formula, space group, theory, formation energy [eV per atom]
La2 Mg3 N4, "P2_1/c, #14", DFT (r2SCAN), -1.10
La2ZrO5, C2/m, DFT (r2SCAN), -3.74